HgCdSe2 (Cm, No. 8)
functional: hybrid DFT (HSE06)
remark: doubtful: it includes the strain energy of another functional's geometry
ΔE_mix vs. P63mc CdSe and P63mc HgSe: 3.073 meV atom⁻¹